GGA-PBEsol predicts that ordered Ta0.5Nb0.5Ru2Ir [I4/mmm] has a formation energy of -0.36 eV per atom. r²SCAN+rVV10 gives SnCd4Se4Te [R3m] (on the lattice of SnGe4Se4Te) (remark: without LO-TO splitting) an ω_max(Γ) of 165 cm⁻¹. mBEEF predicts that ZrNbRe2 [P4/mmm] (+1.12% shear strain between [100] and [001]) has a density of electronic states g(E) within roughly 0.2 eV on either side of the Fermi level of 0.559 states/eV per atom, a ⟨vF⟩ of 5.676 10⁵ m/s, a ΔE vs. the undeformed cell of 0.605 meV/atom and a shear stress τ of 1.083 GPa. r2SCAN meta-GGA predicts that Ba2MgSb2 [Cmc21] has a calculated density of 4.645 g cm⁻³, an average nearest-neighbor distance of 3.134 angstrom, a lattice parameter a of 4.918 angstrom, a unit-cell parameter b of 18.43 angstrom, a c lattice constant of 8.561 angstrom and an average distance from the Sb site to the atoms in its nearest-neighbour shell of 3.330 angstrom. r2SCAN meta-GGA gives Al4NP2As [Pmm2] (uniaxial [001] strain of -1%) (remark: doubtful) a one-third of the trace of the high-frequency dielectric tensor of 7.687 and a zero-frequency electronic refractive index (directional average) of 2.772. r2SCAN meta-GGA predicts that HfSnO4 [P2/c] has a calculated density of 7.251 g cm⁻³, an average nearest-neighbor distance of 2.046 angstrom, a lattice parameter a of 5.633 angstrom, a unit-cell parameter b of 5.631 angstrom, a c lattice constant of 5.948 angstrom and a lattice parameter β (conventional cell) of 118.7 deg. optB86b-vdW predicts that TiAgAl3 [P3m1] has a volume per atom of 18.1 Å3/atom. optB86b-vdW gives MgZr2C [R3m] (remark: doubtful: it includes the strain energy of another functional's geometry) a formation energy of -0.51 eV per atom. GGA-PBEsol predicts that Cs4Na4Po3Te [I4mm] has a formation energy of -0.93 eV per atom. GGA-PBEsol gives full-Heusler Co2FeAl (under biaxial strain of -1% in the (001) plane) a volume per atom of 11.0 Å3/atom. GGA-PBEsol gives Sc3ZnGa3Ge2 [P-62m] a volume per atom of 17.2 Å3/atom. r²SCAN+SOC gives Ag3SeF2 [Immm] a formation energy of -0.85 eV per atom. vdW-DF-cx predicts that NbMo4Pt2Al [P-4m2] (on the lattice of NbMo4Pt2Cu) has a calculated E_gap of 0.00 eV. HSE06 hybrid DFT gives GaVO4 [P2/c] a formation energy of -2.12 eV per atom. HSEsol gives MoPt2-type VPt2 (under biaxial strain of -2.25% in the (010) plane) a density of electronic states g(E) within roughly 0.2 eV on either side of the Fermi level of 0.449 states/eV per atom, a ⟨vF⟩ of 7.078 10⁵ m/s, a ΔE vs. the undeformed cell of 18.48 meV/atom and a mean in-plane stress σ∥ (positive = tensile) of -10.31 GPa. r2SCAN meta-GGA gives K2NaAuO [P4/mmm] a conduction-band effective mass of 0.37 m₀.